Calculated properties

Hf substituted at the Zr position in non-crystalline Ru₅₀Zr₅₀, averaged over sites by PBEsol on r2SCAN geometries (remark: the same calculation in r2SCAN missed its lab check; a learned potential made the glass; only 1 site gave a value; sites were chosen for an easy hop of the host's atom) → vacancy-hop activation energy relative to Zr self-diffusion (migration barrier difference minus binding energy) 0.10 eV